Computed values

We ran HSE06 on r2SCAN geometries on an H atom (neighbours Zn at 1.67 Å (which has 2 O), Zn at 1.75 Å (4 O); nearest O at 2.66 and 2.82 Å; H at 1.80 Å) at an O vacancy holding two H (charge +1; as two H on metals; the missing O was bonded to 1 Ga and 2 Zn; nearest metals Zn at 1.7 Å, Zn at 2.6 Å, Ga at 3.5 Å, Zn at 3.5 Å and Zn at 3.5 Å) in non-crystalline InGaZnO₄ (remark: a learned potential made the glass; this form is never the stable one in HSE06) and found that its spin-up minus spin-down s-electron count in the atomic PAW sphere is 0.127 electrons.
When an O atom (neighbours Ga at 1.87 Å (which has 4 O), Ga at 1.94 Å (4 O), Zn at 2.06 Å (4 O), Ga at 2.26 Å (5 O); 2.4 Å from the defect) at an O vacancy (charge +1; the missing O was bonded to 3 Ga; nearest metals Ga at 1.9 Å, Ga at 2.1 Å, Ga at 2.4 Å, Ga at 2.4 Å and Ga at 3.2 Å) in a-GaZnO (Ga:Zn = 5:1) is calculated with LAK on r2SCAN geometries (remark: a learned potential made the glass; this form is never the stable one in HSE06), the spin-up minus spin-down s-electron count in the atomic PAW sphere is 0.006 electrons and the p-electron spin moment of the atom within its PAW sphere is 0.075 electrons.
When an O atom (neighbours Ga at 1.96 Å (which has 4 O), Ga at 2.01 Å (5 O), In at 2.14 Å (6 O), In at 2.48 Å (6 O); 2.43 Å from the defect) at an O vacancy (charge +1; the missing O was bonded to 3 Ga; nearest metals Ga at 1.6 Å, Ga at 1.9 Å, Ga at 2.2 Å, In at 3.2 Å and Ga at 3.7 Å) in amorphous In-Ga oxide (In:Ga = 1:2) is calculated with HSE06 on r2SCAN geometries (remark: a learned potential made the glass; this form is never the stable one in HSE06), the spin-up minus spin-down s-electron count in the atomic PAW sphere is 0.007 electrons and the p-electron spin moment of the atom within its PAW sphere is 0.036 electrons.
We ran HSE06 on r2SCAN geometries on an In atom (neighbours O at 2.12, 2.14, 2.16 and 2.17 Å; nearest metal In at 3.04 Å; 4.9 Å from the defect) with the most spin in its sphere at an O vacancy holding one H (charge 0; as H on metal; the missing O was bonded to 4 In; nearest metals In at 2.0 Å, In at 2.2 Å, In at 2.2 Å, In at 2.7 Å and Zn at 3.6 Å) in a-InZnO (In:Zn = 2:1) (remark: a learned potential made the glass; it may ionize in a larger cell; this form is never the stable one in HSE06) and found that its spin-up minus spin-down s-electron count in the atomic PAW sphere is 0.080 electrons, its p-electron spin moment of the atom within its PAW sphere is 0.049 electrons and its net spin of d character in the atom's projector augmented-wave sphere is 0.009 electrons.
When a Ga atom (neighbours O at 1.87, 1.92, 1.95, 1.95 and 1.97 Å; nearest metal Ga at 2.87 Å; 4.58 Å from the defect) at an O vacancy (charge +1; the missing O was bonded to 3 Ga; nearest metals Ga at 1.6 Å, Ga at 1.9 Å, Ga at 2.7 Å, Zn at 3.2 Å and Zn at 3.2 Å) in a-GaZnO (Ga:Zn = 1:1) is calculated with DFT (r2SCAN) (remark: a learned potential made the glass; this form is never the stable one in HSE06), the spin-up minus spin-down s-electron count in the atomic PAW sphere is 0.001 electrons, the p-electron spin moment of the atom within its PAW sphere is 0.002 electrons and the net spin of d character in the atom's projector augmented-wave sphere is 0.001 electrons.
When a Ga atom (neighbours O at 1.82, 1.95, 1.96, 2.01 and 2.10 Å; nearest metal Ga at 3.00 Å; 5.12 Å from the defect) at an O vacancy (charge +1; the missing O was bonded to 3 Ga; nearest metals Ga at 1.7 Å, Ga at 2.4 Å, Zn at 3.3 Å, Zn at 3.4 Å and Ga at 3.5 Å) in a-GaZnO (Ga:Zn = 2:1) is calculated with LAK on r2SCAN geometries (remark: a learned potential made the glass; this form is never the stable one in HSE06), the spin-up minus spin-down s-electron count in the atomic PAW sphere is 0.001 electrons, the p-electron spin moment of the atom within its PAW sphere is 0.001 electrons and the net spin of d character in the atom's projector augmented-wave sphere is 0.000 electrons.
We ran LAK on r2SCAN geometries on an O atom (neighbours Ga at 1.91 Å (which has 3 O), Zn at 1.99 Å (4 O), In at 2.09 Å (5 O), Zn at 2.10 Å (5 O); 2.51 Å from the defect) at an O vacancy (charge +1; the missing O was bonded to 1 In and 2 Ga; nearest metals Ga at 1.8 Å, Ga at 2.0 Å, In at 2.3 Å, Ga at 3.4 Å and Zn at 3.6 Å) in amorphous InGaZnO_x (In/Ga/Zn molar ratio 2/3/1) (remark: a learned potential made the glass; this form is never the stable one in HSE06) and found that its spin-up minus spin-down s-electron count in the atomic PAW sphere is 0.009 electrons and its p-electron spin moment of the atom within its PAW sphere is 0.068 electrons.
When an O atom (neighbours Ga at 1.82 Å (which has 3 O), Zn at 1.88 Å (4 O), Zn at 1.94 Å (4 O); 2.67 Å from the defect) at an O vacancy (charge +1; the missing O was bonded to 3 Ga; nearest metals Ga at 1.8 Å, Ga at 2.0 Å, Ga at 2.2 Å, Zn at 2.9 Å and Ga at 2.9 Å) in amorphous InGaZnO_x (In/Ga/Zn molar ratio 1/4/1) is calculated with DFT (r2SCAN) (remark: a learned potential made the glass; it may ionize in a larger cell; this form is never the stable one in HSE06), the spin-up minus spin-down s-electron count in the atomic PAW sphere is 0.007 electrons and the p-electron spin moment of the atom within its PAW sphere is 0.075 electrons.
When an In atom (neighbours O at 2.11, 2.15, 2.17, 2.19 and 2.20 Å; H at 2.39 Å; nearest metal In at 3.28 Å; 2.39 Å from the defect) at interstitial H (charge 0; as H on metal; nearest metals Zn at 1.7 Å, In at 2.4 Å, Zn at 2.8 Å, In at 2.9 Å and Zn at 3.1 Å) in a-InZnO (In:Zn = 1:2) is calculated with DFT (r2SCAN) (remark: a learned potential made the glass; the structure isn't a minimum in HSE06; this form is never the stable one in HSE06), the spin-up minus spin-down s-electron count in the atomic PAW sphere is -0.003 electrons, the p-electron spin moment of the atom within its PAW sphere is 0.000 electrons and the net spin of d character in the atom's projector augmented-wave sphere is 0.005 electrons.
When an In atom (neighbours O at 2.05, 2.11, 2.15, 2.18 and 2.40 Å; nearest metal In at 2.99 Å; 2.79 Å from the defect) at an O vacancy holding two H (charge +1; as two H on metals; the missing O was bonded to 2 In and 1 Ga; nearest metals Ga at 1.7 Å, In at 2.1 Å, Zn at 3.1 Å, In at 3.3 Å and Zn at 3.3 Å) in amorphous InGaZnO_x (In/Ga/Zn molar ratio 5/1/6) is calculated with HSE06 on r2SCAN geometries (remark: a learned potential made the glass; the structure isn't a minimum in HSE06; this form is never the stable one in HSE06), the spin-up minus spin-down s-electron count in the atomic PAW sphere is -0.002 electrons, the p-electron spin moment of the atom within its PAW sphere is -0.003 electrons and the net spin of d character in the atom's projector augmented-wave sphere is 0.000 electrons.
We ran DFT (r2SCAN) on a Zn atom (neighbours O at 1.93, 1.97 and 1.98 Å; nearest metal In at 3.01 Å; 1.7 Å from the defect) at an O vacancy (charge +1; the missing O was bonded to 3 In and 1 Zn; nearest metals Zn at 1.7 Å, In at 2.1 Å, In at 2.4 Å, In at 2.7 Å and In at 3.4 Å) in amorphous InGaZnO_x (In/Ga/Zn molar ratio 3/1/2) (remark: a learned potential made the glass; it may ionize in a larger cell; this form is never the stable one in HSE06) and found that its spin-up minus spin-down s-electron count in the atomic PAW sphere is 0.018 electrons, its p-electron spin moment of the atom within its PAW sphere is 0.024 electrons and its net spin of d character in the atom's projector augmented-wave sphere is 0.012 electrons.
We ran DFT (r2SCAN) on an In atom (neighbours O at 2.09, 2.14, 2.15, 2.24 and 2.27 Å; nearest metal Zn at 2.83 Å; 2.19 Å from the defect) at an O vacancy (charge +1; the missing O was bonded to 1 In, 1 Ga and 2 Zn; nearest metals Zn at 1.8 Å, Ga at 1.9 Å, In at 2.2 Å, Zn at 2.4 Å and In at 3.4 Å) in amorphous InGaZnO_x (In/Ga/Zn molar ratio 1/1/2) (remark: a learned potential made the glass; it may ionize in a larger cell; this form is never the stable one in HSE06) and found that its spin-up minus spin-down s-electron count in the atomic PAW sphere is 0.007 electrons, its p-electron spin moment of the atom within its PAW sphere is 0.010 electrons and its net spin of d character in the atom's projector augmented-wave sphere is 0.007 electrons.